First-principles data

formula & symmetry & method & effective mass of electrons [m_e] \\
\hline
Sc₂GeHfO₇ & Cm, #8 & AM05 & 1.56 \\